DFT results

Within DFT-r2SCAN, an O atom (bonded to 3 Zn; to 4 Zn without the defect; 1.63 Å from the defect) at interstitial H (charge -1; as a hydroxyl; nearest metals Zn at 2.5 Å, Zn at 2.5 Å, Zn at 2.6 Å, Ga at 2.7 Å and In at 2.8 Å) in amorphous mixed oxide of indium, gallium and zinc in the atomic proportions 1:1:2 (remark: not checked against measurements; a learned potential made the glass; metals trap two of the electrons, and in HSE06 such forms are almost never as stable as charge +1; includes a lasting rearrangement of the glass; without the cell's charged background, about 0.2 eV higher per unit of positive charge; with the core hole its sign may differ) is found to have an O 1s XPS binding energy shift (initial-state approximation) referenced to the mean of all O sites in the defect-free film of -0.66 eV and an initial-state oxygen 1s core-electron binding energy minus that of the same atom without the defect of -0.65 eV.

Within DFT-r2SCAN, an O atom (bonded to 2 Ga and 1 Zn; 2.65 Å from the defect) at interstitial H (charge +1; as a hydroxyl; nearest metals Ga at 2.4 Å, Zn at 2.5 Å, Ga at 2.7 Å, Ga at 3.4 Å and Zn at 3.5 Å) in low-density a-InGaZnO4 model with ρ = 5.24 g·cm⁻³ (remark: not checked against measurements; a learned potential made the glass; without the cell's charged background, about 0.2 eV higher per unit of positive charge; with the core hole its sign may differ) is found to have an O 1s XPS binding energy shift (initial-state approximation) referenced to the mean of all O sites in the defect-free film of 0.31 eV and an initial-state oxygen 1s core-electron binding energy minus that of the same atom without the defect of 0.06 eV.

Within DFT-r2SCAN, an O atom (bonded to 2 In and 1 Ga; 3.92 Å from the defect) at interstitial H (charge -1; as a hydroxyl; nearest metals Zn at 2.4 Å, Ga at 2.5 Å, In at 2.7 Å, In at 2.7 Å and In at 2.7 Å) in amorphous In-Ga-Zn oxide (In:Ga:Zn = 2:1:3) (remark: not checked against measurements; a learned potential made the glass; metals trap two of the electrons, and in HSE06 such forms are almost never as stable as charge +1; includes a lasting rearrangement of the glass; without the cell's charged background, about 0.2 eV higher per unit of positive charge; with the core hole its sign may differ) is found to have an O 1s XPS binding energy shift (initial-state approximation) referenced to the mean of all O sites in the defect-free film of -0.48 eV and an initial-state oxygen 1s core-electron binding energy minus that of the same atom without the defect of -0.11 eV.

An O atom (bonded to 1 In and 2 Ga; 2.86 Å from the defect) at an O vacancy holding one H (charge +1; as H on metal; the missing O was bonded to 1 In, 1 Ga and 2 Zn; nearest metals Zn at 1.9 Å, Zn at 2.0 Å, Ga at 2.9 Å, Ga at 3.0 Å and In at 3.7 Å) in amorphous mixed oxide of indium, gallium and zinc in the atomic proportions 4:2:3 was studied in DFT-r2SCAN (remark: not checked against measurements; a learned potential made the glass; includes a lasting rearrangement of the glass; without the cell's charged background, about 0.2 eV higher per unit of positive charge; with the core hole its sign may differ), where its O 1s XPS binding energy shift (initial-state approximation) referenced to the mean of all O sites in the defect-free film equals 0.52 eV and its initial-state oxygen 1s core-electron binding energy minus that of the same atom without the defect equals 0.10 eV.

Within DFT-r2SCAN, an O atom (bonded to 2 In and 1 Ga; 3.64 Å from the defect) at interstitial H (charge -1; as a hydroxyl; nearest metals Zn at 2.5 Å, In at 2.6 Å, In at 2.6 Å, Ga at 2.7 Å and Zn at 2.9 Å) in amorphous mixed oxide of indium, gallium and zinc in the atomic proportions 5:1:6 (remark: not checked against measurements; a learned potential made the glass; it may ionize in a larger cell; metals trap two of the electrons, and in HSE06 such forms are almost never as stable as charge +1; without the cell's charged background, about 0.2 eV higher per unit of positive charge; with the core hole its sign may differ) is found to have an O 1s XPS binding energy shift (initial-state approximation) referenced to the mean of all O sites in the defect-free film of -0.33 eV and an initial-state oxygen 1s core-electron binding energy minus that of the same atom without the defect of -0.37 eV.

An O atom (bonded to 3 Ga; 2.67 Å from the defect) at an O vacancy holding one H (charge -1; as H on metal; the missing O was bonded to 3 Ga; nearest metals Ga at 1.7 Å, Ga at 1.9 Å, Ga at 2.2 Å, Ga at 2.7 Å and Ga at 3.2 Å) in a-Ga2O3 was studied in DFT-r2SCAN (remark: not checked against measurements; a learned potential made the glass; metals trap two of the electrons, and in HSE06 such forms are almost never as stable as charge +1; without the cell's charged background, about 0.2 eV higher per unit of positive charge; with the core hole its sign may differ), where its O 1s XPS binding energy shift (initial-state approximation) referenced to the mean of all O sites in the defect-free film equals -0.52 eV and its initial-state oxygen 1s core-electron binding energy minus that of the same atom without the defect equals 0.01 eV.

An O atom (bonded to 4 Zn; 3.28 Å from the defect) at an O vacancy holding one H (charge +1; as H on metal; the missing O was bonded to 4 Zn; nearest metals Zn at 1.9 Å, Zn at 2.0 Å, Zn at 2.0 Å, Zn at 2.8 Å and Zn at 3.1 Å) in amorphous In-Zn-O with In:Zn = 1:5 was studied in DFT-r2SCAN (remark: not checked against measurements; a learned potential made the glass; without the cell's charged background, about 0.2 eV higher per unit of positive charge; with the core hole its sign may differ), where its O 1s XPS binding energy shift (initial-state approximation) referenced to the mean of all O sites in the defect-free film equals 0.42 eV and its initial-state oxygen 1s core-electron binding energy minus that of the same atom without the defect equals 0.09 eV.

Within DFT-r2SCAN, an O atom (bonded to 1 In, 1 Ga and 1 Zn; to 1 In, 1 Ga and 2 Zn without the defect; 3.90 Å from the defect) at interstitial H (charge +1; as a hydroxyl; nearest metals Ga at 2.5 Å, Zn at 2.5 Å, In at 3.0 Å, Ga at 3.4 Å and In at 3.4 Å) in amorphous In-Ga-Zn oxide (In:Ga:Zn = 1:4:1) (remark: not checked against measurements; a learned potential made the glass; without the cell's charged background, about 0.2 eV higher per unit of positive charge; with the core hole its sign may differ) is found to have an O 1s XPS binding energy shift (initial-state approximation) referenced to the mean of all O sites in the defect-free film of -0.26 eV and an initial-state oxygen 1s core-electron binding energy minus that of the same atom without the defect of -0.12 eV.